Calculated properties

crystal & space group & case & theory & remark & result \\
\hline
Pb2RuTaO6 & P4/mmm & +1% uniaxial strain along [001] & MACE-MPA-0 (machine-learned potential) & - & energy relative to the unstrained cell 0.707 meV/atom; uniaxial stress, positive in tension 1.667 GPa \\
V2HfTa2C5 & Immm, #71 & biaxially strained by +1.6% in the (010) plane & DFT (PBEsol) & - & energy relative to the unstrained cell 11.23 meV/atom; mean in-plane stress, positive in tension 10.99 GPa \\
In2O3 (indium(III) oxide) & R-3, #148 & +5.4% [0001]/[11-20] shear strain & DFT (r2SCAN) & - & energy relative to the unstrained cell 6.264 meV/atom; shear stress 2.747 GPa \\
BiSbSeTe2 & Cm, #8 & (001) biaxial strain, ε∥ = +4.5%, ε⊥ = 0 & PET-OMat-S+D3(BJ) (machine-learned potential) & - & energy relative to the unstrained cell 23.82 meV/atom; mean in-plane stress, positive in tension 2.323 GPa \\
TaWMo2Se8 & Pmm2 & +1.2% biaxial strain in the (010) plane & PBE+D3(BJ) & - & energy relative to the unstrained cell 3.748 meV/atom; mean in-plane stress, positive in tension 2.516 GPa \\
AuTe2I & Pmma & -1% biaxial strain in the (001) plane & DFT (PBE) & - & energy relative to the unstrained cell 0.926 meV/atom; mean in-plane stress, positive in tension -0.506 GPa \\
AlIn2GaN2As2 & P2 & -1.6% uniaxial strain along [010] & DFT (PBE) & - & energy relative to the unstrained cell 0.709 meV/atom; uniaxial stress, positive in tension -0.853 GPa \\
ordered W0.5Mo0.5O3 & P4cc, #103 & (001) biaxial strain, ε∥ = +1%, ε⊥ = 0 & SevenNet-0 (machine-learned potential) & doubtful & energy relative to the unstrained cell 0.967 meV/atom; mean in-plane stress, positive in tension 1.898 GPa \\
Cr2HfTiN4 & P2/m, #10 & +2.4% [100]/[010] shear strain & PET-OMat-S (machine-learned potential) & - & energy relative to the unstrained cell 2.319 meV/atom; shear stress 3.169 GPa \\
AgF & Pm-3m & +2% biaxial strain in the (001) plane, other dimensions held & PET-OMat-S (machine-learned potential) & - & energy relative to the unstrained cell 5.383 meV/atom; mean in-plane stress, positive in tension 2.984 GPa \\
Ag2InGaTe4 & Fmm2, #42 & +3.6% strain applied along the [010] axis & r²SCAN+D4 & - & energy relative to the unstrained cell 5.663 meV/atom; uniaxial stress, positive in tension 1.560 GPa \\
InAlB2N4 & Pm, #6 & biaxially strained by +2% in the (010) plane & DFT (r2SCAN) & - & energy relative to the unstrained cell 11.14 meV/atom; mean in-plane stress, positive in tension 8.722 GPa \\
hexagonal chromium disilicide & - & +3% strain applied along the [0001] axis & DFT (PBEsol) & - & energy relative to the unstrained cell 11.54 meV/atom; uniaxial stress, positive in tension 10.37 GPa \\
Pb2ZrSnO6 & Amm2, #38 & biaxially strained by -0.75% in the (100) plane & PET-OMAD-S (machine-learned potential) & - & energy relative to the unstrained cell 1.411 meV/atom; mean in-plane stress, positive in tension -2.172 GPa \\
SnCSi6 & P-42m & +1.5% uniaxial strain along [001] & DFT (PBE) & - & energy relative to the unstrained cell 1.413 meV/atom; uniaxial stress, positive in tension 1.608 GPa \\
Ba2SrZr2SnO9 & P3m1 & -2% biaxial strain in the (0001) plane & MACE-MPA-0 (machine-learned potential) & - & energy relative to the unstrained cell 10.40 meV/atom; mean in-plane stress, positive in tension -5.697 GPa \\
Mo2SeTe3 & P3m1 & -1% uniaxial strain along [11-20] & PET-MAD-S 1.6+D3(BJ) (machine-learned potential) & - & energy relative to the unstrained cell 0.962 meV/atom; uniaxial stress, positive in tension -1.296 GPa \\
Ga3AsSb2 & Imm2, #44 & +1.8% [010]/[001] shear strain & MACE-MPA-0 (machine-learned potential) & - & energy relative to the unstrained cell 1.056 meV/atom; shear stress 0.678 GPa \\
Cd2SO & P4/mmm, #123 & (110) biaxial strain, ε∥ = +1%, ε⊥ = 0 & PET-OMat-S (machine-learned potential) & - & energy relative to the unstrained cell 2.112 meV/atom; mean in-plane stress, positive in tension 1.887 GPa \\
LaTa3O9 & C2/m & +0.8% uniaxial strain along [001] & SevenNet-0 (machine-learned potential) & - & energy relative to the unstrained cell 0.465 meV/atom; uniaxial stress, positive in tension 1.307 GPa \\
TiSnTeSSe2 & - & two-dimensional structure, biaxial in-plane strain ε = +2% & PET-MAD-S 1.6+D3(BJ) (machine-learned potential) & - & energy relative to the unstrained cell 6.972 meV/atom; mean in-plane stress, positive in tension 1.346 N/m \\
TiPt2NiSi4 & Pm & +2.4% biaxial strain in the (010) plane, other dimensions held & PET-OMat-S (machine-learned potential) & - & energy relative to the unstrained cell 17.01 meV/atom; mean in-plane stress, positive in tension 7.158 GPa \\
Ge2Al2Te5 & P-3m1, #164 & biaxially strained by -1.2% in the (0001) plane & DFT (LDA) & - & energy relative to the unstrained cell 2.494 meV/atom; mean in-plane stress, positive in tension -1.276 GPa \\
MoTa2VO8 & Cm & -0.5% biaxial strain in the (001) plane & PET-OMat-S (machine-learned potential) & - & energy relative to the unstrained cell 0.667 meV/atom; mean in-plane stress, positive in tension -1.563 GPa \\